With DFT (PBEsol), we obtain for hcp Co in P63/mmc (-1.6% uniaxial strain along [1-100]) a strain averaged over the two transverse directions of 0.484 %.
With r2SCAN meta-GGA, we obtain for BaCu2S2 in I4/mmm (+1.5% uniaxial strain along [110]) a strain averaged over the two transverse directions of -0.510 %.
With r2SCAN meta-GGA, we obtain for Al<sub>4</sub>CN<sub>3</sub>Ti<sub>8</sub> in P-3m1, trigonal (-2% uniaxial strain along [1-100]) a strain averaged over the two transverse directions of 0.403 %.
Calculations on Ni<sub>2</sub>P<sub>2</sub>U in I4/mmm, tetragonal (+1.5% uniaxial strain along [110]) with DFT (PBEsol) yield a strain averaged over the two transverse directions of -0.499 %.
Calculations on CrNi<sub>6</sub>Sb in P4/mmm, tetragonal (+0.8% uniaxial strain along [110]) with DFT (PBEsol) yield a strain averaged over the two transverse directions of -0.246 %.
Calculations on Ag<sub>2</sub>As<sub>2</sub>CaLi<sub>2</sub> in R-3m, rhombohedral (+0.75% uniaxial strain along [0001]) with r2SCAN meta-GGA yield a strain averaged over the two transverse directions of -0.054 %.
Calculations on Si3Ge6C in R3m (-2% uniaxial strain along [0001]) with r2SCAN meta-GGA yield a strain averaged over the two transverse directions of 0.357 %.
Calculations on CuPN2 in I-42d (-2.4% uniaxial strain along [001]) with HSE06 hybrid DFT yield a strain averaged over the two transverse directions of 0.962 %.
With r2SCAN meta-GGA, we obtain for BaCa3Rh6Cu2 in R3m (-1.2% uniaxial strain along [0001]) a strain averaged over the two transverse directions of 0.312 %.
Calculations on Hg<sub>2</sub>Mg<sub>3</sub>STe<sub>4</sub> in R3m, rhombohedral (+1% uniaxial strain along [1-100]) with HSE06 hybrid DFT yield a strain averaged over the two transverse directions of -0.324 %.
With HSE06 hybrid DFT, we obtain for Mg3S2Te in P-3m1 (-2% uniaxial strain along [11-20]) a strain averaged over the two transverse directions of 0.475 %.
With r2SCAN meta-GGA, we obtain for Ag<sub>4</sub>Mg<sub>2</sub>Sr in I4/mmm, tetragonal (+1% uniaxial strain along [110]) a strain averaged over the two transverse directions of -0.302 %.
Calculations on Rb2FeF5 in P4/mmm (-3% uniaxial strain along [001]) with HSE06 hybrid DFT yield a strain averaged over the two transverse directions of 0.917 %.
With r2SCAN meta-GGA, we obtain for rokühnite (Cl<sub>2</sub>FeH<sub>4</sub>O<sub>2</sub>) (+3% uniaxial strain along [001]) (remark: doubtful: the cells may be in different spin or electronic states, so their differences needn't come from the stated change) a strain averaged over the two transverse directions of -1.405 %.
Calculations on HfNi2Si2 in I4/mmm (-0.5% uniaxial strain along [110]) with r2SCAN meta-GGA yield a strain averaged over the two transverse directions of 0.144 %.
Calculations on Pb5SnS3Te3 in P3m1 (-1.2% uniaxial strain along [0001]) with HSE06 hybrid DFT yield a strain averaged over the two transverse directions of 0.400 %.
Calculations on Pt<sub>2</sub>S<sub>2</sub>Se<sub>4</sub>Sn in P3m1, trigonal (+0.75% uniaxial strain along [0001]) with r2SCAN+D3(BJ) yield a strain averaged over the two transverse directions of -0.082 %.
With DFT (PBEsol), we obtain for Cs2SnGeI6 in R3m (+2% uniaxial strain along [11-20]) a strain averaged over the two transverse directions of -0.646 %.
With r2SCAN meta-GGA, we obtain for Sr2CoGe in R3m (+1% uniaxial strain along [0001]) a strain averaged over the two transverse directions of -0.069 %.
Calculations on Sb<sub>2</sub>Te<sub>3</sub> in P-3m1, trigonal (+1% uniaxial strain along [1-100]) with HSE06+D3 yield a strain averaged over the two transverse directions of -0.232 %.
With DFT (PBEsol), we obtain for Co<sub>2</sub>Ni<sub>3</sub>Pt<sub>2</sub> in R-3m, rhombohedral (-2.4% uniaxial strain along [1-100]) a strain averaged over the two transverse directions of 0.734 %.
With r2SCAN+rVV10, we obtain for MoNbSeTe<sub>3</sub> in P-6m2, hexagonal (-0.75% uniaxial strain along [1-100]) a strain averaged over the two transverse directions of 0.199 %.
With r2SCAN meta-GGA, we obtain for Cd4SnSe5 in I4/mmm (+1.5% uniaxial strain along [110]) a strain averaged over the two transverse directions of -0.384 %.
Calculations on CaBe2Ge2-type Ir<sub>2</sub>Si<sub>2</sub>Y (-1.2% uniaxial strain along [001]) with r2SCAN meta-GGA yield a strain averaged over the two transverse directions of 0.433 %.
Calculations on GaIn<sub>3</sub>Sb<sub>4</sub> in I-42m, tetragonal (+1% uniaxial strain along [110]) with r2SCAN meta-GGA yield a strain averaged over the two transverse directions of -0.244 %.
Calculations on Ga<sub>2</sub>MnSe<sub>4</sub> in I-4, tetragonal (-0.5% uniaxial strain along [001]) with HSE06 hybrid DFT yield a strain averaged over the two transverse directions of 0.201 %.
Calculations on Os2PO5 in I41/amd (-2% uniaxial strain along [001]) with r2SCAN meta-GGA yield a strain averaged over the two transverse directions of 0.540 %.
Calculations on laitakarite (Bi<sub>4</sub>Se<sub>3</sub>) (-2.4% uniaxial strain along [0001]) with r2SCAN+D3(BJ) yield a strain averaged over the two transverse directions of 0.613 %.
With r2SCAN meta-GGA, we obtain for Cu5Zn2Ga in I4/mmm (+1.2% uniaxial strain along [110]) a strain averaged over the two transverse directions of -0.602 %.
With HSE06 hybrid DFT, we obtain for Co<sub>2</sub>GeNb<sub>2</sub>Si in P-4m2, tetragonal (-1.2% uniaxial strain along [001]) a strain averaged over the two transverse directions of 0.318 %.
Calculations on Y3Au2Ag3 in P-62m (+2% uniaxial strain along [11-20]) with r2SCAN meta-GGA yield a strain averaged over the two transverse directions of -0.672 %.
Calculations on O<sub>2</sub>PbS<sub>2</sub>SrZn<sub>2</sub> in P3m1, trigonal (-1.2% uniaxial strain along [11-20]) with r2SCAN+rVV10 yield a strain averaged over the two transverse directions of 0.395 %.